Simulation summary

Task: estimate the r2SCAN result for U2TiO6 (C2/c, monoclinic).
Answer: formation energy per atom -3.55 eV per atom

Task: estimate the r2SCAN result for Mn3ReN4 (P-43m, cubic).
Answer: formation energy per atom -0.42 eV per atom

Task: estimate the r2SCAN+U result for Sr2Co2O5 (C2, monoclinic).
Answer: formation energy per atom -2.03 eV per atom

Q: What does PBE give for ZrCo5 (P6/mmm)?
A: The formation energy per atom is -0.13 eV per atom.

Task: estimate the PBEsol result for Cs3Bi2 (P63mc, hexagonal).
Answer: formation energy per atom -0.37 eV per atom

Task: estimate the r2SCAN result for KSiBO4 (I-4).
Answer: formation energy per atom -2.70 eV per atom

Q: What does PBE give for Se (R-3, rhombohedral)?
A: The formation energy per atom is 0.20 eV per atom.
As measured, Se (amorphous, vitreous) has a formation enthalpy of 5 kJ/mol, or 0.0518 eV/atom (298 K, relative to gray Se).

Q: What does r2SCAN give for Rb2O2 (Cmce, orthorhombic)?
A: The formation energy per atom is -1.12 eV per atom.
Experiment gives Rb2O2 (Immm) a formation enthalpy of -472 kJ/mol, or -1.22 eV/atom (298 K).

Q: What does r2SCAN0 give for SrSiF6 (R-3, rhombohedral)?
A: The formation energy per atom is -3.89 eV per atom.

Q: What does r2SCAN give for NaScSe2 (Fd-3m, cubic)?
A: The formation energy per atom is -1.83 eV per atom.

Task: estimate the r2SCAN result for YSbO3 (Pnma, orthorhombic).
Answer: formation energy per atom -2.57 eV per atom

Task: estimate the r2SCANh result for Zn2SiS4 (I-4, tetragonal).
Answer: formation energy per atom -0.90 eV per atom

Q: What does r2SCAN+U give for TlMnO(PO4) (Pnma, orthorhombic)?
A: The formation energy per atom is -1.95 eV per atom.

Task: estimate the HSE06 result for KLi2LaF6 (Fm-3m, cubic).
Answer: formation energy per atom -3.44 eV per atom

Q: What does r2SCAN+rVV10 give for ilmenite-type LiAsO3?
A: The formation energy per atom is -1.77 eV per atom.

Q: What does r2SCAN give for Ga2HfTe4 (P-3m1, trigonal)?
A: The formation energy per atom is -0.67 eV per atom.

Q: What does r2SCAN+rVV10 give for BaCd2As2 (I4/mmm)?
A: The formation energy per atom is -0.75 eV per atom.

Q: What does PBE give for GdO2H (R-3m)?
A: The formation energy per atom is -2.48 eV per atom.

Q: What does r2SCAN give for Co2InSe4 (Pmn21, orthorhombic)?
A: The formation energy per atom is -0.35 eV per atom.

Q: What does r2SCAN give for NaBaFe4As4 (Cmmm, orthorhombic)?
A: The formation energy per atom is -0.50 eV per atom.

Task: estimate the r2SCAN result for LiErS2 (R-3m).
Answer: formation energy per atom -2.14 eV per atom

Task: estimate the r2SCAN result for LiErF4 (I41/a).
Answer: formation energy per atom -4.09 eV per atom

Q: What does r2SCAN+U give for Mg2Mn2Ta2O9 (P-3c1)?
A: The formation energy per atom is -2.90 eV per atom.

Q: What does PBE give for CuSe2O5 (C2/c, monoclinic)?
A: The formation energy per atom is -0.69 eV per atom.